r2SCAN solubilities by mass action, with pair-diffusion equations gives 60 nm Ga-doped Ge (4×10²⁰ cm⁻³) on P-doped Ge (1×10¹⁸ cm⁻³) after annealing at 700 °C for 0.9 s an active doping level at the surface of 39.6 10¹⁹ cm⁻³.